We ran DFT (r2SCAN) on NiPt2Y3 (space group P4/mmm) and found that its volume is 20.5 Å³ per atom.

We ran DFT-PBEsol on VRb2Se5 (space group C2) (remark: not the ground state) and found that its volume is 32.0 Å³ per atom.

We ran DFT (r2SCAN) on Zn6TiZr5 (space group Cmmm) and found that its volume is 17.8 Å³ per atom.

When Cu4In5Sn3 (space group I-42m) is calculated with MACE-MPA-0 (machine-learned potential), the volume is 22.4 Å³ per atom.

We ran LAK on LiBC (space group P-6m2) and found that its volume is 7.8 Å³ per atom.

When HgCd2PbSe4 (space group I-42m) is calculated with SOGGA, the volume is 30.5 Å³ per atom.

We ran DFT-PBEsol on LiBSe2 (space group I-42d) and found that its volume is 17.4 Å³ per atom.

We ran DFT (r2SCAN) on Ti3Fe2Ru4Si3 (space group Imm2) and found that its volume is 12.6 Å³ per atom.